Crystal; Case; Functional; Remark; Ti 2p3/2 binding energy shift relative to the substrate peak [eV]
clean (001) face of TiSi2 in the C54 structure; "surface Ti atom (bonded to 10 Si; 2.1 Å below the surface's top heavy atom; one of 4 alike)"; RPBE ΔSCF on r²SCAN+rVV10 geometries; "its lab check passed, but had no case like this; the thin slab distorts; the surface is metastable, as it has a lower form"; 0.30
O-terminated TiN(111) (1 ML of O on the sites of the next N layer, with H on one third of the O atoms); "surface Ti atom (bonded to 3 O, and to O and N of the adsorbate; 0.8 Å above the adsorbate-free surface's top heavy atom) beside intact adsorbed NO, adsorbed at an areal density of 1.08/nm²"; PBEsol ΔSCF on r²SCAN+rVV10 geometries; "its lab check passed, but had no case like this; an idealized termination; a bond of the surface opens"; 1.11